DFT results

When an ordered monolayer of the sulfonic acid C18H38O3S (R-SO3H → RSO3* + ½ H2, R = octadecyl) on pristine Cu(111) (5.21 molecules per nm², 2 per cell) is calculated with optB88-vdW on rev-vdW-DF2 geometries (remark: not checked against measurements), the energy of reaction per attached molecule starting from the unfunctionalised substrate and the gas (negative if downhill) is -3.15 eV.